Computed values

crystal & space group & system & method & remark & result \\
\hline
bare TiO2 anatase (101) surface & - & O atom (bonded to C, and to Ti of the surface; accepting an H bond from O) of intact adsorbed acetylacetone (enol), surface concentration Γ = 0.86 nm⁻² & r²SCAN ΔSCF on r²SCAN+rVV10 geometries & not checked against measurements & shift in oxygen 1s binding energy from that of oxygen bonded to carbon in acetylacetone vapor 0.49 eV; initial-state part of the O 1s shift (relative to O bonded to C in gaseous Hacac) 1.87 eV; O 1s CLS, final-state (screening) term, relative to O bonded to C in gaseous Hacac -1.38 eV \\
the gas-phase ligand exchange Ir(Me-amd)(CO)2 + Si2H6 → IrH(CO)2 + CH3NC(CH3)N(CH3)SiH2SiH3 & - & Me-amd: N,N'-dimethylacetamidinate & PBE0-D3(BJ)//ωB97X-D3(BJ) & not checked against measurements & 298 K reaction enthalpy 121.2 kJ mol⁻¹ \\
unpassivated surface of amorphous InGaZnO4 & - & etch step *GaF + HF(g) → *GaF-F + H (on 1 O), where F is shared with In (HF splitting its H-F bond; once the site has reacted with 1 HF), at a site with one Ga that starts bonded to O at 1.87, O at 1.89, O at 1.90, O at 1.94 and F at 2.20 Å, 1.16 nm² cell & RPBE//r²SCAN+rVV10 & not checked against measurements; a barrierless path may exist; a higher saddle may lie on the way; one patch of a glass that a learned potential made; the reference surface relaxed to a lower form; the saddle covers only a later part of the step & energy barrier measured from the path's initial state 0.23 eV; transition-state energy relative to the separated reactants -0.55 eV; overall activation energy (maximum energy increase from any state to any subsequent state) 0.32 eV \\
Si2Cl6 adsorbed on Co/Si-terminated CoSi(100) precovered with 1.9 (Cp) per nm² & - & 1.56 nm² cell & rev-vdW-DF2 & - & q_ads (Bader) -0.76 e; adsorption-induced work function change 0.63 eV; highest harmonic vibrational frequency of the adsorbate 557 1/cm \\
Ta3N5 (amorphous) & - & reaction Ta-N + HBr → Ta-Br + H-N of one molecule with one Ta-N bond, one typical site: 2.12 Å bond, attacked Ta with 6 N neighbors, leaving N with 4 Ta neighbors, angles to the bond 88°, 99° and 171° & r²SCAN+rVV10 & this method missed its lab check on reaction energies; a learned potential made the glass; other bonds change too; the search is unsure in glasses with a metal & energy of the product minus that of the free molecule plus the empty glass 2.16 eV \\
isolated Ir atom adsorbed on bare α-SiO2(0001) terminated by Si–O–Si siloxane bridges & - & - & GGA-PBEsol & the same calculation in r2SCAN+rVV10 missed its lab check on metal adatoms & adsorption energy relative to the free atom (negative = bound) -1.843 eV \\
hydroxylated alpha-phase Al2O3 (0001) with 15.3 × 10¹⁴ bridging OH groups per cm² & - & C atom (bonded to 2 H, O and C; C-O 1.40 Å, C-C 1.52 Å) of intact adsorbed Ti(OEt)4, surface concentration Γ = 0.73 nm⁻² & r²SCAN ΔSCF on r²SCAN+rVV10 geometries & not checked against measurements & core-level C 1s binding-energy shift (relative to C bonded to 2 H, O and C in gaseous Ti(OEt)4) -0.21 eV; initial-state part of the C 1s shift (relative to C bonded to 2 H, O and C in gaseous Ti(OEt)4) 0.49 eV; final-state (screening) part of the C 1s shift (relative to C bonded to 2 H, O and C in gaseous Ti(OEt)4) -0.70 eV \\
amorphous In-Ga-Zn oxide (In:Ga:Zn = 5:1:6) & - & O atom (bonded to 4 Zn; 3.28 Å from the defect) at interstitial H (charge -1; as H on metal; nearest metals Zn at 1.7 Å, Zn at 1.8 Å, Zn at 2.9 Å, Zn at 2.9 Å and In at 3.1 Å) & HSE06 on r²SCAN geometries & such values missed their lab check; a learned potential made the glass; usually not the lowest form at this charge & oxygen-17 quadrupolar coupling C_Q -2.18 MHz \\
GeO2(110) (rutile, initially clean) following 1:2 O-to-F exchange of 2.8 O/nm² & - & reaction O(surface) + 2 HF(g) → 2 F(surface) + H2O(g), surface unit cell of 1.07 nm² & HSE06//r²SCAN+rVV10 & not checked against measurements; sensitive to the slab's thickness & average ΔE of reaction over the coverage range from zero to the present coverage -1.30 eV; avg. reaction energy, initial coverage 1.9 nm⁻², final coverage as stated -1.12 eV \\
InF3(01-12) surface & - & ligand transfer F* + HI → I* + HF, which hands I to a top In atom (originally bonded to 6 F), surface unit cell of 1.17 nm² & transition-state theory on ωB97M-V//r²SCAN+rVV10 & r2SCAN+rVV10 missed its lab check on barriers & log10(rate/s⁻¹) per free site, from the gas at 1 Torr and 150 °C 3.9; log10(rate/s⁻¹) per free site, from the gas at 1 Torr and 250 °C 3.8; log10(rate/s⁻¹) per free site, from the gas at 1 Torr and 350 °C 3.7; log10 k (k in s⁻¹) at 150 °C, starting from the adsorbed state 9.9; log10 k (k in s⁻¹) at 250 °C, starting from the adsorbed state 10.5; log10 k (k in s⁻¹) at 350 °C, starting from the adsorbed state 10.8 \\
rutile tin dioxide & - & substitutional Zn on the Sn site, charge +1, spin 3/2, about Cs symmetry, nucleus: O with 2 Sn at 2.15 to 2.16 Å and 1 Zn at 2.36 Å, with the most spin, mean of 2 alike & PBEsol on HSE06 geometries & a lower, rearranged state exists; not a gapped ground state in this method & ¹⁷O isotropic hyperfine coupling constant -7.15 MHz; anisotropic part b of the ¹⁷O hyperfine interaction (A∥ = a_iso + 2b) -29.7 MHz; ¹⁷O NQCC -6.93 MHz; ∫(ρ↑ − ρ↓) dV over the atom's Voronoi cell 0.629 electrons \\
reaction NH3* → NH2* + H* on η2-CuAl(001) & - & - & non-spin-polarized r²SCAN+rVV10//rev-vdW-DF2 in VASP & the same calculation in rev-vdW-DF2 missed its lab check; these minima needn't be the lowest & forward activation energy from the local minimum immediately preceding the transition state 1.187 eV; reverse activation energy relative to the adjacent product-side local minimum 0.750 eV \\
individual Al adatom on Ru(0001) at +1.5% (tensile) in-plane biaxial strain & - & - & GGA-PBEsol & the same calculation in r2SCAN+rVV10 missed its lab check on metal adatoms & adsorption energy relative to the free atom (negative = bound) -4.634 eV \\
dissociative electron attachment to gas-phase Cr(C6H6)(CO)3 producing Cr(CO)3⁻ and C6H6 & - & - & r²SCAN-D4//ωB97X-D3(BJ) & not checked against measurements; the double hybrid and the other functionals disagree; a ground state's spin is unsure & reaction threshold energy from thermochemistry at 0 K 1.52 eV \\
AlSb & F-43m & Ge on Al's site, charge -1, Ge relaxed off the site, like an interstitial beside a vacancy, no free-carrier scattering & r²SCAN + T-matrix and Boltzmann transport & this method missed its lab check on dopants that give free carriers; the defect's scattering is probably a little low & κ_lat(300 K) at a defect concentration of 1×10¹⁷ cm⁻³ 62.4 W/(m K); lattice thermal conductivity κL (300 K, 1e18 defects/cm³) 59.1 W/(m K); phonon thermal conductivity at 300 K and a defect density of 1 × 10¹⁹ cm⁻³ 42.4 W/(m K); κph (T = 300 K, N_def = 1 × 10²⁰ cm⁻³) 18.2 W/(m K); lattice part of the thermal conductivity at 300 K with 1 × 10²¹ defects per cm³ 6.59 W/(m K) \\
the reaction SiCl3CH3* → CH3* + SiCl3* on Si/Ti-terminated Ti5Si3(0001) & - & - & r²SCAN+rVV10//rev-vdW-DF2 & not checked against measurements; run without spin, with rev-vdW-DF2's change with spin added; the program warned about an electronic state & energy of reaction with all species adsorbed separately -2.50 eV \\
cubic Y2O3 & Ia-3 & Cu on Y's site, on the Y site with 6 O neighbours at a mean 2.28 Å, net spin 2 μB at charge 0 and 1 μB at charge -1, in a metastable form at charge -1 & HSE06 & the host also self-traps holes; such barriers missed their lab check, and real ones can be far lower & hole capture barrier Eb (classical, CCD, initial charge state q = -1) 0.07 eV; hole capture barrier from Marcus theory (initial charge state -1) 0.03 eV \\
Cl_O in amorphous In-Ga oxide (In:Ga = 3:1) & - & mean of the values at the individual sites & r²SCAN + transition-state theory & a learned potential made the glass; not checked against measurements; a lower hop is often missed; one hop doesn't show how mobile it is & log10 of the lowest-barrier Cl jump rate, s⁻¹, charge state +1, T = 100 °C -4.7; log10 of the lowest-barrier Cl jump rate, s⁻¹, charge state +1, T = 250 °C 0.3; log10 of the lowest-barrier Cl jump rate, s⁻¹, charge state +1, T = 400 °C 3.1 \\
monoclinic hafnium oxide & - & substitutional Zr on the Hf site complexed with substitutional S on the O site, charge -1, spin 1/2, on the O site with 3 Hf at a mean 2.08 Å, about C1 symmetry, nucleus: Hf with 7 O at 2.05 to 2.25 Å, 3.49 Å from the atom with the most spin & DD-PBE0 on HSE06 geometries & - & ∫(ρ↑ − ρ↓) dV over the atom's Voronoi cell 0.012 electrons \\
orthorhombic Hf0.5Zr0.5O2(100) on amorphous SiO2 & - & O atom (bonded to 2 Si at 1.70 to 1.75 Å, 1 Zr at 2.33 Å and 1 Hf at 2.59 Å; 2.3 Å from the defect's centre; 0.2 Å into the amorphous SiO2 from the interface) at an O vacancy (charge 0; 0.4 Å into the orthorhombic Hf0.5Zr0.5O2 from the interface) in a stack & PBEsol ΔSCF on HSE06 geometries & atoms' shifts narrowly missed their lab check; one small model of the interface; the alloy is an ordered stand-in; includes this model's interface dipole & O 1s core-level shift vs. the average line in pristine orthorhombic Hf0.5Zr0.5O2 1.99 eV; initial-state (ground-state) contribution to the O 1s CLS vs. the mean line in pristine orthorhombic Hf0.5Zr0.5O2 1.31 eV; final-state relaxation contribution to the O 1s binding energy shift relative to the average for atoms inside pristine orthorhombic Hf0.5Zr0.5O2 0.68 eV \\
film of SiO2 on (001) Si0.5Ge0.5 fully strained to Si & - & Si atom (bonded to 3 O at 1.62 to 1.65 Å and 1 Si at 2.63 Å; 1.4 Å from the defect's centre; 3.3 Å into the amorphous SiO2 from the interface) at an O vacancy (charge 0; 3.0 Å into the amorphous SiO2 from the interface) in a stack & r²SCAN ΔSCF on HSE06 geometries & atoms' shifts narrowly missed their lab check; one small model of the interface; the alloy is an ordered stand-in; a final state kept from drawing electrons into an empty level; the frozen core made Si's shifts 12% too large in test molecules; includes this model's interface dipole & Si 2p core-level shift relative to the mean binding energy inside defect-free Si0.5Ge0.5 3.90 eV \\
non-crystalline In–Ga–Zn oxide with [In]:[Ga]:[Zn] = 1:4:1 & - & Ga atom (bonded to 4 O; 3.32 Å from the defect) at interstitial H (charge -1; as a hydroxyl; nearest metals Ga at 2.4 Å, Ga at 2.7 Å, In at 2.8 Å, In at 3.0 Å and Ga at 3.1 Å) & r²SCAN & such values missed their lab check; a learned potential made the glass; metals trap two of the electrons, and in HSE06 such forms are almost never as stable as charge +1; the sign means little, as η is near 1 & NQCC C_Q for Ga-71 -25.1 MHz; electric-field-gradient (EFG) asymmetry η 0.96 \\
amorphous In-Zn oxide (In:Zn = 1:3) & - & O atom (neighbours Zn at 1.91 Å (which has 4 O), Zn at 1.93 Å (4 O), Zn at 1.98 Å (4 O), Zn at 1.99 Å (4 O)), defect-free, quenched sample 7, 1 eV broadening, energy scale calibrated to ZnO's measured peak & LAK with a full core hole on r²SCAN geometries & not checked against measurements; a learned potential made the glass & O K-edge absorption cross section at the 1st of 3 peaks 1.08 Mb; O K-edge absorption cross section at the 2nd of 3 peaks 0.87 Mb; O K-edge XANES peak cross-section (peak 3 of 3) 0.44 Mb \\
non-crystalline In–Ga–Zn oxide with [In]:[Ga]:[Zn] = 3:1:1 & - & O atom (bonded to 2 In, 1 Ga and 1 Zn; to 2 In and 1 Ga without the defect; 2.43 Å from the defect) at an O vacancy with one H 2.9 Å away (charge -1; as H on metal; the missing O was bonded to 2 In, 1 Ga and 1 Zn; the metals nearest to the vacant site are In at 1.4 Å, Ga at 1.7 Å, In at 2.5 Å, Zn at 2.5 Å and In at 3.6 Å) & LAK on r²SCAN geometries & such values missed their lab check; a learned potential made the glass; metals trap two of the electrons, and in HSE06 such forms are almost never as stable as charge +1; the sign means little, as η is near 1 & oxygen-17 quadrupolar coupling C_Q 3.41 MHz \\
C substituting for O, with F added, near the a-Al2O3/a-InGaZnO4 interface & - & at a depth of 6.3 Å in amorphous InGaZnO4 from interface 2 & HISS & one site in one model; one charge is only metastable; the glass itself may hold the carrier; includes a wider rearrangement of the stack; its depth differs with its charge; the same calculation in HSE06 missed its lab check & E(+5/+4) − EV, with EV of amorphous InGaZnO4 3.61 eV \\
ZB gallium arsenide & - & Ga vacancy complexed with substitutional C on the As site, total magnetic moment 2 μB for q = -2 and 1 μB for q = -3 & DD-r²SCAN & the pair isn't bound at some charges; such values missed their lab check & vertical emission energy for radiative capture of an electron by the defect in charge state -2 0.45 eV; Franck-Condon photoionization energy for electron release from charge -3 0.78 eV; vertical emission energy for radiative hole capture at charge state -3 0.57 eV; vertical valence-band-to-defect transition energy, initial charge -2 0.90 eV \\
germanium-I & - & O interstitial complexed with substitutional S, at the measured lattice, charge +1, spin 1/2, about C1 symmetry, nucleus: Ge with 3 Ge at 2.43 to 2.45 Å, with the most spin & r²SCAN on HSE06 geometries & - & ∫(ρ↑ − ρ↓) dV over the atom's Voronoi cell 0.401 electrons \\
ordered Hf0.5Zr0.5O2 & Pc, monoclinic & Hf vacancy complexed with substitutional W on the Hf site, polar orthorhombic phase, Hf and Zr in alternate (001) planes, charge -1, spin 1/2, about C1 symmetry, nucleus: W with 7 O at 1.74 to 2.30 Å, part of the defect, 3.67 Å from the atom with the most spin & HSE06 & this charge is never the stable one & ∫(ρ↑ − ρ↓) dV over the atom's Voronoi cell -0.001 electrons; d-orbital spin population in the atom's PAW sphere -0.001 electrons \\
In-vacancy defect near the interface between Al2O3 and In0.5Ga0.5As(110) & - & In0.5Ga0.5As side of interface 2, 7.0 Å in, lower In0.5Ga0.5As (110) face against Al2O3, 4 As first neighbours & TASK & one site in one model; the defect moves or rebonds away from this site; the same calculation in HSE06 missed its lab check & spacing of the (q/q−1) and (q+1/q) charge transition levels, U_eff = ε(q/q−1) − ε(q+1/q), at q = +2 -0.59 eV; spacing of the (q/q−1) and (q+1/q) charge transition levels, U_eff = ε(q/q−1) − ε(q+1/q), at q = +1 0.93 eV; spacing of the (q/q−1) and (q+1/q) charge transition levels, U_eff = ε(q/q−1) − ε(q+1/q), at q = 0 -0.30 eV \\
β-phase ZrF4(100) with a single added ZrF4 unit & - & reaction Zr* + 4 F* + 3 H2O(g) → ZrF(OH)3(g) + 3 HF(g) at the added Zr atom (originally bonded to 6 F), surface unit cell of 1.54 nm² & r²SCAN+rVV10 & this method missed its lab check on which materials etch & total reaction energy per atom removed 3.75 eV \\
Lu-doped wurtzite GaN with Lu on 33.3% of cation sites & - & (0001) film, εxx = εyy = -3%, single SQS cell (Ga32Lu16N48), lowest unconstrained switching pathway found, 48 f.u. switched & LDA & not checked against measurements & ferroelectric switching energy barrier 83.5 meV per formula unit \\
Mo (molybdenum) & Im-3m, cubic & interstitial O-O pair, 2.53 Å pair in a 108-site cell, 5 Mo in the first shell of each O, 1 host atom common to both & r²SCAN & - & change in total relaxation volume on association of the two defects -0.1 Å3; maximum displacement d_max of the host atoms 0.42 Å; Bader charge on O (lower of 2 distinct values) -1.25 e; Bader charge on O (higher of 2 distinct values) -1.24 e; shortest O-Mo interatomic distance, lower of 2 distinct values 1.94 Å; distance from oxygen to the closest molybdenum atom (greater of 2 distinct values) 1.97 Å \\